Computed values

Crystal & Space group & System & Functional & Result \\
\hline
VTiGeSi$_{3}$ & C2 & - & PBEsol & crystallographic density D$_{x}$ 5.24 g/cc; decomposition energy (negative if stable) 55 meV per atom; total density of states (TDOS) at E$_{F}$ 0.33 per eV per atom \\
Hf$_{3}$GeN & Cmcm & - & r2SCAN & shear modulus μ 102 GPa; Young's modulus E 259 GPa \\
MgAu2 & I4/mmm & (110) surface & r2SCAN & surface energy per unit area 0.78 J/m² \\
Al$_{9}$InMg$_{5}$Te$_{20}$ & P1 & - & r2SCAN+rVV10 & calculated bandgap 1.98 eV \\
CrSr$_{3}$O$_{5}$(101) surface & P4/ncc & on: anion, u: Cr 2 & r2SCAN+U with 2 eV on Cr & E$_{ads}$(H) on an anion -1.32 eV \\
Hf$_{3}$GeSi$_{5}$(110) surface & Cmcm & - & r2SCAN & surface energy per unit area 1.49 J/m² \\
In$_{3}$Si$_{23}$ & Pm$\bar{3}$n & - & r2SCAN & volume per atom 20.3 Å^3/atom \\
NbO$_{2}$ & P2$_{1}$/c & - & r2SCAN & energy by which FM order is favored over the best competing order -34 meV per magnetic atom \\
Mg$_{6}$GdSr$_{5}$O$_{12}$ & P2$_{1}$/m & - & r2SCAN & crystallographic density D$_{x}$ 4.91 g/cc; decomposition energy (negative if stable) 133 meV per atom; energy of cohesion 5.25 eV/atom \\
Hf$_{2}$N$_{2}$Te(10$\bar{1}$1) surface & P$\bar{3}$m1 & - & PBEsol & workfunction 4.37 eV \\
Ni$_{15}$Mn$_{2}$La$_{2}$(10$\bar{1}$1) surface & R$\bar{3}$m & - & r2SCAN & workfunction 3.61 eV \\
Cu$_{4}$Pt$_{5}$Ti & Cmmm & - & r2SCAN & calculated bandgap 0.00 eV \\
pyrochlore Zr$_{2}$Y$_{2}$O$_{7}$ & - & - & PBEsol & volume per atom 12.9 Å^3/atom \\
WTaC & P4/nmm & - & r2SCAN & ΔE$_{f}$ -0.46 eV/atom \\
Ti$_{3}$Zr$_{3}$Sr$_{4}$O$_{16}$ & C2 & - & r2SCAN & bulk elastic modulus 158 GPa \\
CuLiO$_{2}$ & P$\bar{4}$m2 & - & r2SCAN+U & bulk elastic modulus 74 GPa \\
ZnCsP & P6$_{3}$/mmc & - & QSGW with the vertex & quasiparticle band gap from QSGW including vertex corrections 1.55 eV; smallest direct gap in vertex-corrected quasiparticle self-consistent GW 1.81 eV \\
Ta$_{2}$Tl$_{3}$K$_{8}$O$_{6}$F$_{9}$ & I4/mmm & - & r2SCAN & ΔE$_{f}$ -2.68 eV/atom \\
Pt$_{4}$ThSr & F$\bar{4}$3m & face: (1 0 0) & r2SCAN & weighted surface energy of the Wulff shape 1.09 J/m²; relative area of the most exposed facet family in the Wulff construction 58 %; flatness of the equilibrium crystal habit 1; elongation of the equilibrium crystal shape 1; sphericity Ψ of the equilibrium particle shape 0.93; nanoparticle formation energy (size 5 nm) -0.854 eV/atom \\
Ru$_{4}$ThGe$_{2}$(211) surface & P4$_{2}$/mnm & - & r2SCAN & adsorption energy of the undissociated N$_{2}$ molecule with the r²SCAN meta-GGA -1.12 eV \\
Zr7N8 & R-3m & face: (0 0 1) & r2SCAN & E$_{surf}$ of the energetically most favourable (001) termination 0.49 J/m²; (001) work function for the energetically most favorable termination 5.43 eV \\
HgNa$_{8}$Te$_{4}$ & P4/mmm & - & HSE06 & calculated smallest direct gap 1.53 eV \\
Zn$_{11}$Sr & I4$_{1}$/amd & - & r2SCAN+rVV10 & shear modulus μ 62 GPa; Young's modulus E 150 GPa \\
Re$_{2}$Ta$_{2}$Cu$_{2}$O$_{11}$Te$_{2}$ & I4/mmm & - & r2SCAN & magnetic moment per atom 0.00 μB/atom \\
Ta$_{2}$MgSrBa$_{2}$O$_{9}$ & P6$_{3}$/mmc & - & r2SCAN & volume per atom 14.0 Å^3/atom \\
Ti$_{2}$Sr$_{2}$Sb$_{2}$OF$_{2}$ & I4/mmm & - & r2SCAN & volume per atom 19.8 Å^3/atom \\
CdLa$_{3}$P$_{3}$Te & R3m & - & r2SCAN & r2SCAN high-frequency relative permittivity 11.88 \\
AlInSbAs(01$\bar{1}$8) surface & R3m & - & r2SCAN+rVV10 & surface energy per unit area 0.74 J/m² \\
PaCo5H2 & Cmmm & - & r2SCAN & calculated bandgap 0.00 eV \\
SrLaAlVO6 & I-4 & - & HSE06 & maximum atomic magnetic moment μ$_{max}$ 0.76 μ_B; μ_0M_s 0.00 T; energy by which FM order is favored over the best competing order -5 meV per magnetic atom \\
ScSnS2Br & Pnma & - & derived from HSE06, and from the study of doping limits (r2SCAN+rVV10, against HSE06's band edges) & doping-limit window width 1.36 eV \\
Nb$_{5}$S$_{8}$F$_{2}$ & R3m & - & r2SCAN+rVV10 & magnetic moment per atom 0.00 μB/atom \\